Computed values

compound, space group, case, theory, remark, result
amorphous oxide of In and Zn in the atomic ratio 1:1, -, "In atom (with a share of the trapped electrons; neighbours O at 2.11, 2.14, 2.26 and 2.46 Å; nearest metal In at 2.83 Å; 1.69 Å from the defect) at an O vacancy with one H 4.6 Å away (charge -1; as H on metal; the missing O was bonded to 3 In and 1 Zn; the metals nearest to the vacant site are In at 1.7 Å, In at 2.3 Å, In at 2.5 Å, In at 2.5 Å and Zn at 3.5 Å)", r2SCAN, "such values missed their lab check, which had only other elements; a learned potential made the glass; it may ionize in a larger cell; metals trap two of the electrons, and in HSE06 such forms are almost never as stable as charge +1", quadrupole coupling C_Q of ¹¹⁵In -147 MHz; field-gradient asymmetry η 0.77
Al-adatom (2 × 2) structure of the clean AlN(0001) surface, -, "neutral As atom on N's site, computational cell spanning 1.00 nm^2", HSE06-D3(BJ)//r²SCAN+rVV10, r2SCAN+rVV10 missed its lab check; includes a rearrangement of the surface, segregation energy from the sixth atomic layer to the second atomic layer (negative if favourable) -2.69 eV; segregation energy from the sixth atomic layer to the fourth atomic layer (negative if favourable) -0.73 eV
GeSe2 in non-crystalline form, -, "reaction Ge-Se + H2O → Ge-OH + H-Se of one molecule with one Ge-Se bond, one scissile bond of 2.41 Å selected for a low-lying transition state, with 4 Se around the target Ge and 2 Ge around the leaving Se, whose other bond is at 108° to it", rev-vdW-DF2 on r²SCAN+rVV10 geometries, not checked against measurements; a learned potential made the glass, energy of the molecule beside the bond before it reacts (relative to the free gas and the empty glass) -0.36 eV
reaction SiCl3OCH(CH2N(CH3)2)(CH3)* ⟶ SiCl2OCH(CH2N(CH3)2)(CH3)* + Cl* on a NiSi(010) slab terminated by Ni and Si (cell axes ordered b < a < c), -, -, optB88-vdW//rev-vdW-DF2, not checked against measurements; the surface itself rearranges, reaction energy (each species adsorbed separately) -1.27 eV
dissociation of adsorbed CCF2 into adsorbed CCF and F on Ir(100), -, -, r²SCAN+rVV10//rev-vdW-DF2, not checked against measurements, reaction energy (each species adsorbed separately) -0.36 eV
am-Ga2O3, -, "Ga atom (neighbours O at 1.86, 1.88, 1.95 and 2.17 Å; H at 1.67 Å; nearest metal Ga at 2.94 Å; 1.67 Å from the defect) at an O vacancy holding one H (charge -1; as H on metal; the missing O was bonded to 3 Ga; nearest metals Ga at 1.9 Å, Ga at 2.0 Å, Ga at 2.2 Å, Ga at 3.0 Å and Ga at 3.2 Å)", LAK on r²SCAN geometries, such values missed their lab check; a learned potential made the glass; metals trap two of the electrons, quadrupole coupling C_Q of ⁷¹Ga -14.8 MHz; field-gradient asymmetry η 0.72
BaF2(111), -, "reaction BaH2* → Ba vacancy + BaH2(g) at a top Ba atom (originally bonded to 7 F), in-plane supercell area: 1.48 nm2", rev-vdW-DF2//r²SCAN+rVV10, not checked against measurements, desorption energy of the etch product 5.42 eV
C_Hf defect near the interface between amorphous HfO2 and the amorphous SiO2 beneath it, -, "layer: amorphous SiO2, distance from interface 2: 0.1 Å, bonded atoms: 7 O", HISS, one site in one model; includes a wider rearrangement of the stack; involves a charge at which the stack's own anions bond to each other; not converged with the cell's size; its depth differs with its charge; the same calculation in HSE06 missed its lab check, transition level above valence band of amorphous HfO2 (+2/0) 1.64 eV
hydroxylated (-111) surface of monoclinic HfO2 with 2.3 terminal OH/nm² and 2.3 bridging OH/nm², -, "gain peak (mostly the antisymmetric deformation of CH3 bonded to S) in the infrared difference spectrum (after less before, reacting groups only, field normal to the surface, 20 cm-1 line width) of the step OH* + MeSO3H → O3SMe* + H2O, slab model with a cell area of 1.3 nm²", r²SCAN+rVV10, not checked against measurements; the product may have lower forms, "infrared intensity gained (per cell, as that of one line of the same height) 1.2 km/mol"
dissociation of adsorbed HCOOH into adsorbed CHOH and O on Mo(110) at an EtCp precoverage of 2.3 nm⁻², -, periodic surface cell of 1.75 square nanometres, harmonic transition-state theory on rev-vdW-DF2, this method missed its lab check on clean surfaces' barriers, "log10 of the forward rate constant in s⁻¹ (200 °C) 6.7; log10 of the forward rate constant in s⁻¹ (300 °C) 7.8; log10 of the forward rate constant in s⁻¹ (400 °C) 8.6; log10 of the backward rate constant in s⁻¹ (300 °C, per site at unit coverages) -3.2"
hydroxylated hexagonal La2O3(0001) at a coverage of 10.0 OH per nm², -, "band of the O-H stretch of weakly hydrogen-bonded OH bonded to two La (one mode per cell) at the reacting site before the step O-H* + HfCl4 → O-HfCl3* + HCl, slab model with a cell area of 1.2 nm²", r²SCAN+rVV10, such values missed their lab check in r2SCAN+rVV10; one of several forms of this termination, harmonic wavenumber 3796 cm-1; harmonic wavenumber with D in place of H 2762 cm-1
a-Ga-Sn-O (Ga:Sn = 1:1) containing an H_i defect, -, "q = -1, H attached to an O that binds Sn at 2.01 Å and 2.13 Å, with the second-nearest O 1.8 Å from H", r2SCAN, a learned potential made the glass; this method's wavenumbers just missed their lab check, harmonic O-H stretch wavenumber 3490 cm-1; O-H bond length 0.978 Å; Bader charge of H 0.61 e
WC, "P-6m2, No. 187", "yttrium diffusing by the vacancy mechanism, W-site species + V_W pair, chemical-potential range cut off by elemental precipitation or spontaneous vacancies, stability against other compounds not imposed", optB86b-vdW on r²SCAN geometries, the same calculation in r2SCAN missed its lab check; may not be converged with the cell's size; diffusion in real samples may be far faster, activation energy of diffusion with equilibrium vacancies (W-rich) 9.44 eV; activation energy of diffusion with equilibrium vacancies (C-rich) 8.95 eV
adsorbed Al(CH3)ClI on θ-CuAl2(101) with mixed Al/Cu termination, -, -, optB88-vdW//rev-vdW-DF2, the same calculation in rev-vdW-DF2 missed its lab check, "adsorption energy (negative if bound) -1.60 eV; formation energy (against Al(s), CH4(g), HCl(g), HI(g) and H2(g)) -3.24 eV"
cubic GaAs, -, "gallium–nitrogen defect pair (GaAs–NAs), charge 0, spin 1, about Cs symmetry, nucleus: As with 4 Ga at 2.45 to 2.47 Å, 4.02 Å from the atom with the most spin, mean of 2 alike, the lower in isotropic coupling's size of 2 such", r²SCAN on HSE06 geometries, the ground state is unsure, quadrupole coupling eQVzz/h of ⁷⁵As 8.60 MHz; net spin on the atom (in its Voronoi cell) 0.043 electrons
V_O+H complex in a-InLaO with In:La = 5:1, -, mean across sites, DD-PBE0 + transition-state theory with r²SCAN prefactors, a learned potential made the glass; not checked against measurements; in r2SCAN it would probably ionise first at some sites, "log10 of the lowest-barrier hop's rate per second (charge +1, H moves among the metals, at 100 °C) -17.3; log10 of the lowest-barrier hop's rate per second (charge +1, H moves among the metals, at 250 °C) -8.5; log10 of the lowest-barrier hop's rate per second (charge +1, H moves among the metals, at 400 °C) -3.6"
wurtzite ZnO, -, "copper–tin defect pair (CuZn–SnZn), charge +2, spin 1/2, about C1 symmetry, nucleus: O with 4 Zn at 1.96 to 1.98 Å, 4.88 Å from the atom with the most spin", HSE06, -, isotropic ¹⁷O hyperfine coupling a -1.49 MHz; axial ¹⁷O hyperfine coupling b (A∥ = a + 2b) -0.65 MHz; quadrupole coupling eQVzz/h of ¹⁷O -0.25 MHz; field-gradient asymmetry η 0.29; net spin on the atom (in its Voronoi cell) 0.003 electrons; net p spin on the atom (in its PAW sphere) 0.003 electrons
HfZrO4, "Pc, No. 7", "strontium–hydrogen defect pair (Sr_Hf–H_i), polar orthorhombic phase, Hf and Zr in alternate (001) planes, charge 0, spin 1/2, about C1 symmetry, nucleus: Zr with 7 O at 2.02 to 2.29 Å, 4.02 Å from the atom with the most spin", DD-PBE0 on HSE06 geometries, this charge is never the stable one; the isotropic part lacks core polarization, axial ⁹¹Zr hyperfine coupling b (A∥ = a + 2b) -5.30 MHz
the reaction Co(CO)3(NO)* → Co(CO)3* + NO* on Co/Si-terminated CoSi(100) precovered with 12.8 H per nm², -, 1.17 nm² cell, harmonic transition-state theory on r²SCAN+rVV10//rev-vdW-DF2, "the same calculation in rev-vdW-DF2 missed its lab check on clean surfaces' barriers; the layer rearranges into a higher form than its reference, and a lower one may exist; an adsorbed state may be short-lived; it may split as it lands; only an estimate, as no saddle converged; the slab's lower magnetic state isn't used; may be too fast, as any rise to the separated fragments isn't counted; further bonds break past the saddle", log10 of the forward rate constant in s⁻¹ (200 °C) 3.3; log10 of the forward rate constant in s⁻¹ (300 °C) 5.1; log10 of the forward rate constant in s⁻¹ (400 °C) 6.3
alpha-quartz SiO2, "P3_221, No. 154", "interstitial boron atom (B_i), total magnetization (μB): 0 for q = +1, 1 for q = 0, metastable minimum for q = 0", HISS, one charge is never the lowest (negative U); such values missed their lab check, "relaxation energy (charge +1, from the geometry of charge 0) 1.86 eV; Huang Rhys factor (charge +1, from the geometry of charge 0) 72; effective phonon energy (charge +1, along the +1/0 configuration coordinate) 22 meV; effective phonon energy (charge 0, along the +1/0 configuration coordinate) 22 meV; emission width at 0 K (hole capture at charge 0) 0.62 eV"
Au_Ru substitutional defect in amorphous Ru72B28, -, mean value over the sites sampled, PBEsol on r²SCAN geometries, not checked against measurements; a learned potential made the glass; some hops end in hardly any well; sites were chosen for an easy hop of the host's atom, barrier to hop into a neighbouring Ru vacancy 0.55 eV
tetragonal SrTiO3, I4/mcm, "Ru on Ti's site, net spin 3 μB at charge +1 and 2 μB at charge 0", HSE06, "the carrier changes its orbital on the way; depends on the cell's size; may include a distortion of the host itself; such barriers missed their lab check, and real ones can be far lower", Marcus capture barrier (electron capture at charge +1) 0.09 eV; classical capture barrier from the configuration-coordinate curves (hole capture at charge 0) 0.32 eV; Marcus capture barrier (hole capture at charge 0) 0.29 eV
"thermally activated (plasma-free) ALD of NiAl on NiAl(110) exposing both Al and Ni, exposures in the order Ni(CO)4, AlCl3, H2", -, "doses: 10 Pa for 2 s then 100 Pa for 10 s then 100 Pa for 10 s, with 5 s purges", a mean-field microkinetic model on r²SCAN+rVV10//rev-vdW-DF2 (worse than guessing on published processes), "this model missed its lab check; growth from the precursor alone may be false; the model has no sink for the precursor's carbon, so any that stays limits growth; unlimited, CVD-like growth from an endless supply of gas, off the film's composition, with solid C favoured", net Ni growth per cycle (100 °C) 4.0 atoms/nm²; net Al growth per cycle (200 °C) 0.014 atoms/nm²; net Ni growth per cycle (200 °C) 1400 atoms/nm²; net Ni growth per cycle (300 °C) 100000 atoms/nm²
a-In-Ge-O (In:Ge = 5:1) containing an H_i defect, -, "155-atom model no. 2, EF = E_CBM, chemical potential from ½H2", HSE06, a learned potential made the glass; not checked against measurements; corrected for the glass's own relaxation, formation energy at the most stable site (charge +1) -1.87 eV
α-Al2O3, "R-3c, No. 167", "interstitial nickel atom (Ni_i), N↑ − N↓ equivalent to 1 μB at q = +3 and 2 μB at q = +2", HISS, "the carrier changes its orbital on the way; such barriers missed their lab check, and real ones can be far lower", Marcus capture barrier (hole capture at charge +2) 0.07 eV
wurtzite AlN, "P6_3mc, No. 186", "oxygen-for-nitrogen substitution (ON), N↑ − N↓ equivalent to 0 μB at q = +1 and 1 μB at q = 0", HISS, one charge is never the lowest (negative U); such values missed their lab check, vertical photoionization energy (electron release from charge 0) 2.45 eV; vertical emission energy if radiative (hole capture at charge 0) 4.17 eV
amorphous In-Ga-Zn oxide (In:Ga:Zn = 10:1:1), -, "O atom (bonded to 3 In; 1.79 Å from the defect) at interstitial H (charge +1; as a hydroxyl; nearest metals Zn at 2.5 Å, In at 2.8 Å, In at 2.9 Å, In at 2.9 Å and In at 3.0 Å)", r2SCAN, such values missed their lab check; a learned potential made the glass, quadrupole coupling C_Q of ¹⁷O -4.30 MHz; field-gradient asymmetry η 0.67
H2O on NbSi2(10-12) with Si termination and an O precoverage of 13.7 per nm², -, periodic surface cell of 1.53 square nanometres, rev-vdW-DF2, the surface itself rearranges; the layer rearranges into a lower form than its reference; the layer has a lower arrangement that the search missed; may include a further rebuilding of the surface, shortest bond from adsorbate O to surface Si 1.88 Å; longest O-H bond length within the adsorbate 1.02 Å
a-InGaZnO4 (6.9 OH/nm²), -, "band of the torsion of OH bonded to Si (one mode per cell) at the reacting site after the step O-Si(SiCl3)Cl2* + H2O → O-Si(SiCl3)Cl(OH)* + HCl (earlier: Si2Cl6 binds at O-H and loses Cl as HCl; SiCl3 = trichlorosilyl), slab model with a cell area of 1.2 nm²", r²SCAN+rVV10, "such values missed their lab check in r2SCAN+rVV10; one small patch, and a learned potential made the glass; the product may have lower forms", harmonic wavenumber 795 cm-1; harmonic wavenumber with D in place of H 580 cm-1
amorphous In-Ga-Zn-O (In:Ga:Zn = 1:1:2), -, "Zn atom (neighbours O at 1.91, 1.97, 1.98 and 2.06 Å; nearest metal Zn at 2.89 Å), defect-free, melt-quenched sample 7", r²SCAN ΔSCF, not checked against measurements; a learned potential made the glass, core-level Zn 2p binding-energy shift (relative to its element's mean in the defect-free film) -0.38 eV
TaF adsorbed on Si-terminated TaSi2(10-12) precovered with 3.9 Cl per nm², -, 1.53 nm² cell, optB88-vdW//rev-vdW-DF2, the same calculation in rev-vdW-DF2 missed its lab check on clean surfaces, "formation energy (against Ta(s), HF(g) and H2(g)) -1.61 eV; change in adsorption energy from the clean surface (positive if weaker) 0.04 eV"
bare (10-10) surface of GaN, -, "ordered monolayer of the phosphonic acid C11H25O3P (R-PO(OH)2 → RPO3H* + H*, R = undecyl, H* on a surface anion), grafting density 2.43 molecules/nm², 2 per simulation cell", rev-vdW-DF2, "protons moved, so the layer isn't quite the equation's product", number of gauche bonds in the tails 1 per cell; mean number of bonds to the surface 2 per molecule; mean bond length from the molecule's O to the surface's Ga 1.86 Å